Simulation summary

Compound & Case & Theory & Remark & Rh 3d core-level shift with respect to Rh_Hf in the -1 charge state [eV] \\
\hline
m-hafnium oxide & Rh in an interstitial position, charge +1, atom: Rh with 4 O at 2.04 Å and 2 Hf at 2.51 Å, part of the defect & PBEsol ΔSCF on r2SCAN geometries & such values missed their lab check, which had only other elements & -0.98 \\